DFT results

Calculations on the reaction N-[C6H12BO2]* + Hf(NMe2)4 → N-Hf(NMe2)3* + [C6H12BO2]NMe2 (Hf(NMe2)4 = tetrakis(dimethylamido)hafnium) at a full inhibitor layer of pinacolborane (bound by HBpin + H* → BC6H12O2* + H2; 1.7 per nm²), less one molecule per cell, on amorphous Si3N4 with 4.3 NH2 and 4.3 NH per nm² (1.16 nm² cell) with r2SCAN+rVV10 (remark: one patch of a glass that a learned potential made; the slab has a lower form) yield a reacting B-N distance at the transition state (shorter of two) of 1.49 angstrom, a longer reacting B–N bond distance at the saddle point of 2.58 angstrom, a reacting Hf-N distance at the transition state (shorter of two) of 2.40 angstrom and a longer reacting Hf–N bond distance at the saddle point of 2.58 angstrom.